Computed values

| formula | symmetry | case | method | remark | result |
|---|---|---|---|---|---|
| Ga$_{3}$InAs$_{3}$Sb | Amm2, orthorhombic | - | MACE-MPA-0 (machine-learned potential) | - | heat of formation -0.26 eV atom⁻¹ |
| PtNi3Al4 | R3 | on the lattice of PtNi3Si4 | r2SCAN | doubtful | DOS within ~0.2 eV of E$_{F}$ 0.218 states/eV per atom |